DFT results

rev-vdW-DF2 predicts that the band of the antisymmetric C-H stretch of CH3 bonded to N (10 modes per cell) at the reacting site after the step Ti(NMe2)4 → Ti(NMe2)3* + NMe2* on pristine Ru(0001) (in-plane cell area of 1.0 nm²) (remark: not checked against measurements; the product may have lower forms) has an IR intensity per cell from the dynamic dipole normal to the surface of 80 km/mol.

r2SCAN+rVV10 gives the band of the bend of OH bonded to two Hf (mixed with the Hf-O stretch of OH bonded to two Hf; the 3rd highest in wavenumber of 3 such; one mode per cell) at the reacting site after the step O-H* + O-MoO2Cl* → (O)2MoO2* + HCl (earlier: MoO2Cl2 binds at O-H and loses Cl as HCl) on hydroxylated m-HfO2(001) with 7.6 bridging OH/nm² (in-plane cell area of 1.1 nm²) (remark: not checked against measurements; the product may have lower forms; less sure, as it couples to atoms that were held) an IR intensity per cell from the dynamic dipole normal to the surface of 30 km/mol.

r2SCAN+rVV10 predicts that the band of the O-H stretch of hydrogen-bonded OH bonded to Si (the higher in wavenumber of 2 such; one mode per cell) at the reacting site after the step Sn-O-H* + HfCl4 → Sn-O-HfCl3* + HCl (earlier: SnCl4 binds at O-H and loses Cl as HCl, then H2O replaces the grafted group's Cl with OH, releasing HCl (three times)) on α-cristobalite SiO2(101) with 4.9 single silanols per nm² (1.6 nm² cell) (remark: not checked against measurements; the product may have lower forms) has an IR intensity per cell from the dynamic dipole normal to the surface of 120 km/mol.

GGA-PBEsol gives the band of the symmetric N-H stretch of weakly hydrogen-bonded NH2 bonded to Si (6 modes per cell) at the reacting site before the step N-H* + HfBr4 → N-HfBr3* + HBr on β-Si3N4(0001) with 6.0 NH2 and 6.0 NH per nm² (1.5 nm² cell) (remark: not checked against measurements; rough, from few k-points) a total in-plane IR intensity per cell (both components added) of 1400 km/mol.

rev-vdW-DF2 gives the band of the C-C stretch of CH2 bonded to C and Si (mixed with the C-C stretch of CH3 bonded to C; rock of CH3 bonded to C; the lower in wavenumber of 2 such; one mode per cell) at the reacting site after the step Si-H* + Si(nPr)Cl3 → Si-Si(nPr)Cl2* + HCl on H-passivated Si(100)-2×1 surface made up of H–Si–Si–H dimers (in-plane cell area of 1.2 nm²) (remark: not checked against measurements; the product may have lower forms) an IR intensity per cell from the dynamic dipole normal to the surface of 0.4 km/mol.

rev-vdW-DF2 gives the band of the bend of CH bonded to two C and Ru (mixed with the C-C stretch of CH bonded to two C and Ru; the 3rd highest in wavenumber of 6 such; 2 modes per cell) at the reacting site after the step RuCp2 → Ru(C5H5)* + C5H5* on pristine W(110) (in-plane cell area of 1.1 nm²) (remark: not checked against measurements; the product may have lower forms) an IR intensity per cell from the dynamic dipole normal to the surface of 0.2 km/mol.

GGA-PBEsol predicts that the band of the C-C stretch of CH3 bonded to C (mixed with the N-C stretch of CH3 bonded to N; the 2nd highest in wavenumber of 3 such; 2 modes per cell) at the reacting site after the step Hf(NEtMe)4 → Hf(NEtMe)3* + NEtMe* on clean (100) face of germanium with p(2×2)-ordered buckled dimers (in-plane cell area of 1.3 nm²) (remark: not checked against measurements; another conformer than in r2SCAN+rVV10; the product may have lower forms; rough, from few k-points) has a total in-plane IR intensity per cell (both components added) of 9.2 km/mol.

r2SCAN+rVV10 predicts that the band of the torsion of CH3 bonded to Si (mixed with the motion of the slab's own bonds; the higher in wavenumber of 2 such; one mode per cell) at the reacting site after the step SiMe3Cl → SiMe3* + Cl* on clean α-Al2O3(0001) surface (in-plane cell area of 1.4 nm²) (remark: not checked against measurements; other bonds also changed, which the equation doesn't show; the product may have lower forms; less sure, as it couples to atoms that were held) has an IR intensity per cell from the dynamic dipole normal to the surface of 16 km/mol.

r2SCAN+rVV10 gives the band of the umbrella of CH3 bonded to N (mixed with the antisymmetric deformation of CH3 bonded to Si; 2 modes per cell) at the reacting site after the step SiMe3(NMe2) → SiMe3* + NMe2* on pristine Cu(100) (in-plane cell area of 1.0 nm²) (remark: not checked against measurements; the product may have lower forms) an IR intensity per cell from the dynamic dipole normal to the surface of 0.1 km/mol.

GGA-PBEsol predicts that the band of the antisymmetric deformation of CH3 bonded to N (the lower in wavenumber of 2 such; 2 modes per cell) at the reacting site before the step SiMe3* → SiMe2* + Me* (earlier: SiMe3(NMe2) dissociates at its bond to NMe2) on pristine Ir(111) (in-plane cell area of 1.0 nm²) (remark: not checked against measurements) has an IR intensity per cell from the dynamic dipole normal to the surface of 0.4 km/mol.

r2SCAN+rVV10 predicts that the band of the bend of SiH bonded to three Rh (2 modes per cell) at the reacting site before the step SiH3* → SiH2* + H* (earlier: SiH4 dissociates at its bond to H) on pristine Rh(111) (in-plane cell area of 1.0 nm²) (remark: not checked against measurements; two H had left the Si atom beforehand, which the equation doesn't show) has an IR intensity per cell from the dynamic dipole normal to the surface of 0.0 km/mol.

r2SCAN+rVV10 gives the band of the umbrella of CH3 bonded to Si (3 modes per cell) at the reacting site after the step SiMe3(NMe2) → SiMe3* + NMe2* on bare InAs(110) surface (in-plane cell area of 1.6 nm²) (remark: not checked against measurements; the product may have lower forms) an IR intensity per cell from the dynamic dipole normal to the surface of 11 km/mol.